DFT results

NiPdCoFe (No. 47), +1.5% biaxial strain in the (100) plane; CHGNet 0.3.0 (machine-learned potential); strain energy: 1.062 meV per atom; ⟨σ_∥⟩ (tension positive): 0.836 GPa
Al2NP (No. 160), -1% uniaxial strain along [1-100]; PBEsol; strain energy: 0.435 meV per atom; axial stress under uniaxial loading (tensile positive): -1.183 GPa
rutile GeO2 (No. 136), -1% biaxial strain in the (001) plane; AM05; strain energy: 2.013 meV per atom; ⟨σ_∥⟩ (tension positive): -3.363 GPa
Pb3Si5 (No. 25), -1% biaxial strain in the (001) plane; PBEsol (remark: doubtful); strain energy: 1.118 meV per atom